First-principles data

| crystal | symmetry | functional | result |
|---|---|---|---|
| K3LaV2O8 | #12 | r2SCAN | formation enthalpy -2.8 eV/atom |
| Sr2MnFeO6 | #123 | r²SCAN+U | cell volume per atom 11 Å3/atom |
| YZnAsO | #129 | r2SCAN | static dielectric constant for point-charge screening 24.9 |
| CaCuSi | P63/mmc | r2SCAN | formation enthalpy -0.4 eV/atom |